Within HSE06 + SOC, CB electrons in tetragonal Sr3SnTe4 (P4/mmm, #123) is found to have a Seebeck coefficient at 600 K (doping 1e+18 per cm³) of -494 μV/K, a Seebeck coefficient at 600 K (doping 1e+19 per cm³) of -299 μV/K, a Seebeck coefficient at 600 K (doping 1e+20 per cm³) of -136 μV/K and a Seebeck coefficient at 600 K (doping 1e+21 per cm³) of -65 μV/K.
Within HSE06 + SOC, CB electrons in tetragonal MgHgSn2P4 (I-4, #82) is found to have a Seebeck coefficient at 600 K (doping 1e+18 per cm³) of -303 μV/K, a Seebeck coefficient at 600 K (doping 1e+19 per cm³) of -133 μV/K and a Seebeck coefficient at 600 K (doping 1e+20 per cm³) of -76 μV/K.
Hole carriers in triclinic Y4Al4O11 (P1, #1) was studied in r2SCAN + SOC, where its Seebeck coefficient at 600 K (doping 1e+18 per cm³) equals 639 μV/K, its Seebeck coefficient at 600 K (doping 1e+19 per cm³) equals 441 μV/K, its Seebeck coefficient at 600 K (doping 1e+20 per cm³) equals 243 μV/K and its Seebeck coefficient at 600 K (doping 1e+21 per cm³) equals 65 μV/K.
Within r2SCAN + SOC, CB electrons in spinel CdIn2O4 is found to have a Seebeck coefficient at 600 K (doping 1e+18 per cm³) of -380 μV/K, a Seebeck coefficient at 600 K (doping 1e+19 per cm³) of -192 μV/K and a Seebeck coefficient at 600 K (doping 1e+20 per cm³) of -62 μV/K.
Within r2SCAN + SOC, CB electrons in 2-MnP4 (remark: The undoped crystal's own electrons and holes change the coefficient by 10 μV/K or more up to 10¹⁸ per cm³ at 600 K and up to 10¹⁹ at 900 K, and the second set's often at heavier doping and lower temperature too. Those values hang on the gap, and on giving electrons and holes the same relaxation time. r2SCAN usually makes a gap too narrow. HSE06 gives these bands a gap of 1.52 eV) is found to have a Seebeck coefficient at 600 K (doping 1e+18 per cm³) of -530 μV/K, a Seebeck coefficient at 600 K (doping 1e+19 per cm³) of -517 μV/K, a Seebeck coefficient at 600 K (doping 1e+20 per cm³) of -328 μV/K and a Seebeck coefficient at 600 K (doping 1e+21 per cm³) of -158 μV/K.
Within r2SCAN + SOC, CB electrons in tetragonal Sc2MoO6 (P42/mnm, #136) is found to have a Seebeck coefficient at 600 K (doping 1e+18 per cm³) of -766 μV/K, a Seebeck coefficient at 600 K (doping 1e+19 per cm³) of -567 μV/K, a Seebeck coefficient at 600 K (doping 1e+20 per cm³) of -370 μV/K and a Seebeck coefficient at 600 K (doping 1e+21 per cm³) of -182 μV/K.
CB electrons in monoclinic Ag4CdSi2S7 (Cc, #9) was studied in HSE06 + SOC, where its Seebeck coefficient at 600 K (doping 1e+18 per cm³) equals -403 μV/K, its Seebeck coefficient at 600 K (doping 1e+19 per cm³) equals -213 μV/K and its Seebeck coefficient at 600 K (doping 1e+20 per cm³) equals -71 μV/K.
Within HSE06 + SOC, hole carriers in triclinic C12H12CdCl2N2O2 (P-1, #2) is found to have a Seebeck coefficient at 600 K (doping 1e+18 per cm³) of 727 μV/K, a Seebeck coefficient at 600 K (doping 1e+19 per cm³) of 528 μV/K, a Seebeck coefficient at 600 K (doping 1e+20 per cm³) of 330 μV/K and a Seebeck coefficient at 600 K (doping 1e+21 per cm³) of 134 μV/K.
Electrons in Sr2Sc2O5 (P4/mmm) was studied in r2SCAN + SOC, where its Seebeck coefficient at 600 K (doping 1e+18 per cm³) equals -551 μV/K, its Seebeck coefficient at 600 K (doping 1e+19 per cm³) equals -354 μV/K, its Seebeck coefficient at 600 K (doping 1e+20 per cm³) equals -169 μV/K and its Seebeck coefficient at 600 K (doping 1e+21 per cm³) equals -47 μV/K.
Within r2SCAN + SOC, electrons in β-ZrSi (Cmcm) (remark: The undoped crystal's own electrons and holes change the coefficient by 10 μV/K or more up to 10²¹ per cm³ at 300 K, up to 10²¹ at 600 K and up to 10²¹ at 900 K, and the second set's often at heavier doping and lower temperature too. Those values hang on the overlap, and on giving electrons and holes the same relaxation time. HSE06 gives these bands no gap) is found to have a Seebeck coefficient at 600 K (doping 1e+18 per cm³) of -23 μV/K, a Seebeck coefficient at 600 K (doping 1e+19 per cm³) of -23 μV/K, a Seebeck coefficient at 600 K (doping 1e+20 per cm³) of -23 μV/K and a Seebeck coefficient at 600 K (doping 1e+21 per cm³) of -22 μV/K.
Holes in HfOSe (P213) was studied in r2SCAN + SOC, where its Seebeck coefficient at 600 K (doping 1e+18 per cm³) equals 617 μV/K, its Seebeck coefficient at 600 K (doping 1e+19 per cm³) equals 420 μV/K, its Seebeck coefficient at 600 K (doping 1e+20 per cm³) equals 228 μV/K and its Seebeck coefficient at 600 K (doping 1e+21 per cm³) equals 81 μV/K.
CB electrons in monoclinic BaS2 (C2/c, #15) was studied in HSE06 + SOC, where its Seebeck coefficient at 600 K (doping 1e+18 per cm³) equals -741 μV/K, its Seebeck coefficient at 600 K (doping 1e+19 per cm³) equals -542 μV/K, its Seebeck coefficient at 600 K (doping 1e+20 per cm³) equals -344 μV/K and its Seebeck coefficient at 600 K (doping 1e+21 per cm³) equals -144 μV/K.
Within HSE06 + SOC, hole carriers in elpasolite Cs2NaScF6 (remark: The holes are so heavy that they may hop rather than move in bands, which the calculation assumes) is found to have a Seebeck coefficient at 600 K (doping 1e+18 per cm³) of 869 μV/K, a Seebeck coefficient at 600 K (doping 1e+19 per cm³) of 671 μV/K, a Seebeck coefficient at 600 K (doping 1e+20 per cm³) of 472 μV/K and a Seebeck coefficient at 600 K (doping 1e+21 per cm³) of 276 μV/K.
Electrons in Cs4KLiGa2F12 (R-3m) was studied in r2SCAN + SOC, where its Seebeck coefficient at 600 K (doping 1e+18 per cm³) equals -492 μV/K, its Seebeck coefficient at 600 K (doping 1e+19 per cm³) equals -297 μV/K and its Seebeck coefficient at 600 K (doping 1e+20 per cm³) equals -123 μV/K.
Within r2SCAN + SOC, CB electrons in orthorhombic BaLaAgTe2S (Cmcm, #63) is found to have a Seebeck coefficient at 600 K (doping 1e+18 per cm³) of -517 μV/K, a Seebeck coefficient at 600 K (doping 1e+19 per cm³) of -321 μV/K, a Seebeck coefficient at 600 K (doping 1e+20 per cm³) of -143 μV/K and a Seebeck coefficient at 600 K (doping 1e+21 per cm³) of -43 μV/K.
Within HSE06 + SOC, hole carriers in orthorhombic YNbPd2Sn2 (Pmn21, #31) is found to have a Seebeck coefficient at 600 K (doping 1e+18 per cm³) of 312 μV/K, a Seebeck coefficient at 600 K (doping 1e+19 per cm³) of 449 μV/K, a Seebeck coefficient at 600 K (doping 1e+20 per cm³) of 269 μV/K and a Seebeck coefficient at 600 K (doping 1e+21 per cm³) of 122 μV/K.
Hole carriers in monoclinic NaAlP2O7 (P21/c, #14) was studied in HSE06 + SOC, where its Seebeck coefficient at 600 K (doping 1e+18 per cm³) equals 738 μV/K, its Seebeck coefficient at 600 K (doping 1e+19 per cm³) equals 540 μV/K, its Seebeck coefficient at 600 K (doping 1e+20 per cm³) equals 341 μV/K and its Seebeck coefficient at 600 K (doping 1e+21 per cm³) equals 144 μV/K.
Within HSE06 + SOC, hole carriers in tetragonal SrCa4Te5 (I4/mmm, #139) is found to have a Seebeck coefficient at 600 K (doping 1e+18 per cm³) of 536 μV/K, a Seebeck coefficient at 600 K (doping 1e+19 per cm³) of 339 μV/K, a Seebeck coefficient at 600 K (doping 1e+20 per cm³) of 156 μV/K and a Seebeck coefficient at 600 K (doping 1e+21 per cm³) of 46 μV/K.
Within HSE06 + SOC, CB electrons in orthorhombic LiLa4AuO8 (Cmmm, #65) is found to have a Seebeck coefficient at 600 K (doping 1e+18 per cm³) of -657 μV/K, a Seebeck coefficient at 600 K (doping 1e+19 per cm³) of -458 μV/K, a Seebeck coefficient at 600 K (doping 1e+20 per cm³) of -260 μV/K and a Seebeck coefficient at 600 K (doping 1e+21 per cm³) of -75 μV/K.
Within HSE06 + SOC, electrons in BaBAsO5 (P3121) is found to have a Seebeck coefficient at 600 K (doping 1e+18 per cm³) of -499 μV/K, a Seebeck coefficient at 600 K (doping 1e+19 per cm³) of -303 μV/K and a Seebeck coefficient at 600 K (doping 1e+20 per cm³) of -128 μV/K.
Within HSE06 + SOC, CB electrons in orthorhombic PbZrF6 (Cmme, #67) is found to have a Seebeck coefficient at 600 K (doping 1e+18 per cm³) of -768 μV/K, a Seebeck coefficient at 600 K (doping 1e+19 per cm³) of -570 μV/K, a Seebeck coefficient at 600 K (doping 1e+20 per cm³) of -371 μV/K and a Seebeck coefficient at 600 K (doping 1e+21 per cm³) of -172 μV/K.
Within HSE06 + SOC, hole carriers in zinkosite (ZnSO4) is found to have a Seebeck coefficient at 600 K (doping 1e+18 per cm³) of 766 μV/K, a Seebeck coefficient at 600 K (doping 1e+19 per cm³) of 568 μV/K, a Seebeck coefficient at 600 K (doping 1e+20 per cm³) of 370 μV/K and a Seebeck coefficient at 600 K (doping 1e+21 per cm³) of 178 μV/K.
Within HSE06 + SOC, electrons in Tl2GeS3 (P-1) is found to have a Seebeck coefficient at 600 K (doping 1e+18 per cm³) of -628 μV/K, a Seebeck coefficient at 600 K (doping 1e+19 per cm³) of -431 μV/K, a Seebeck coefficient at 600 K (doping 1e+20 per cm³) of -249 μV/K and a Seebeck coefficient at 600 K (doping 1e+21 per cm³) of -99 μV/K.
Hole carriers in tetragonal Ba2Cu2TeSF2 (P4mm, #99) was studied in r2SCAN + SOC, where its Seebeck coefficient at 600 K (doping 1e+18 per cm³) equals 621 μV/K, its Seebeck coefficient at 600 K (doping 1e+19 per cm³) equals 424 μV/K, its Seebeck coefficient at 600 K (doping 1e+20 per cm³) equals 235 μV/K and its Seebeck coefficient at 600 K (doping 1e+21 per cm³) equals 99 μV/K.